RPBE//rev-vdW-DF2 gives H adatom on Si-precovered (10.4 per nm²), Si-terminated NiSi2(111) (1.15 nm² cell) (remark: the same calculation in rev-vdW-DF2 missed its lab check on clean surfaces) a formation energy (against H2(g)) of -0.51 eV and a change in adsorption energy from the clean surface (positive if weaker) of -0.29 eV. r²SCAN+rVV10//rev-vdW-DF2 predicts that SiH2Cl adsorbed on Cl-precovered (9.2 nm⁻²) Si-terminated TaSi2(10-12) (1.53 nm² cell) (remark: the same calculation in rev-vdW-DF2 missed its lab check on clean surfaces; the surface itself rearranges; the layer rearranges into a higher form than its reference, and a lower one may exist; the layer has a lower arrangement that the search missed; may include a further rebuilding of the surface; the layer is metastable) has a formation energy (against SiH4(g), HCl(g) and H2(g)) of -0.44 eV and a change in adsorption energy from the clean surface (positive if weaker) of 1.42 eV. HISS predicts that an In vacancy near the interface of HfO2 on In-terminated InAs(001) (6.7 Å into the InAs from interface 2, the lower cation-terminated (001) face of InAs against HfO2, at a site bonded to 4 As, Fermi level at the VBM of InAs, against tetragonal In) (remark: one site in one model; the defect moves or rebonds away from this site; a hybrid's energy for a metal is a doubtful reference; not checked against measurements) has a formation energy (charge +3) of 2.32 eV, a formation energy (charge +2) of 3.04 eV, a formation energy (charge +1) of 3.00 eV and a formation energy (charge 0) of 4.04 eV. HSE06 predicts that interstitial O near the interface of amorphous Al2O3 on amorphous SiO2 (0.7 Å into the amorphous SiO2 from interface 2, bonded to 1 Al + 1 Si at charge +1, bonded to 1 Al + 1 Si at charge -2, Fermi level at the VBM of amorphous Al2O3, against O2 molecules) (remark: one site in one model; the defect moves or rebonds away from this site; its depth differs with its charge; not checked against measurements) has a formation energy (charge -1) of 3.08 eV and a formation energy (charge -2) of 5.20 eV.